monoclinic HfO2 (P21/c), C on O's site next to interstitial Li, charge 0, spin 1/2, on the O site with 4 Hf at a mean 2.20 Å, about C1 symmetry
functional: r2SCAN on HSE06 geometries
combined contribution of all carbon atoms to the net spin magnetisation: 0.69 electrons
combined contribution of all hafnium atoms to the net spin magnetisation: 0.11 electrons
combined contribution of all lithium atoms to the net spin magnetisation: 0.00 electrons
combined contribution of all oxygen atoms to the net spin magnetisation: 0.20 electrons

4H-silicon carbide, defect pair of a S dopant on a C site and a vanadium dopant on a Si site, 4H, charge +1, spin 1, on quasi-cubic C and Si sites, C3v symmetry
functional: HSE06
combined contribution of all carbon atoms to the net spin magnetisation: 0.06 electrons
combined contribution of all sulfur atoms to the net spin magnetisation: 0.03 electrons
combined contribution of all silicon atoms to the net spin magnetisation: 0.12 electrons
combined contribution of all vanadium atoms to the net spin magnetisation: 1.79 electrons

diamond (carbon), Sn–vacancy complex (Sn_C–V_C), charge state -1, total spin 1/2, point group close to C2h
functional: DD-PBE0 on HSE06 geometries
combined contribution of all carbon atoms to the net spin magnetisation: 0.99 electrons
combined contribution of all tin atoms to the net spin magnetisation: 0.01 electrons